We ran DFT (PBEsol) on Zn2Sn3O8 (P63mc) (-3% biaxial strain in the (0001) plane) and found that its strain perpendicular to the (0001) plane is 3.533 %.

We ran r2SCAN meta-GGA on Ge5Si4Sn (I-4m2) and found that its effective mass of electrons is 0.29 m₀.

When a free-standing 2D crystal of NbS4Sn (in-plane uniaxial ε = +1.5%, ⊥ shortest lattice translation, other dimensions kept constant) is calculated with PET-OMat-S (machine-learned potential), the strain energy per atom is 1.823 meV atom⁻¹ and the uniaxial stress (tension positive) is 0.984 N/m.

When Mo6W (R-3) (under biaxial strain of -3% in the (0001) plane, other dimensions fixed) is calculated with DFT (PBEsol), the mean nearest-neighbour (NN) spacing is 2.640 Å, the minimum first-shell distance around Mo is 2.639 Å and the first-shell Mo bond distance (max.) is 2.716 Å.